Computed values

Sn4Ge4SeSTe6 (P-1) by r2SCAN meta-GGA (remark: doubtful: the cell and its end members may not have kept one structure) → energy of mixing from Sn2Ge2SeTe3 and Sn2Ge2STe3 in the C2/m structure 0.270 meV/atom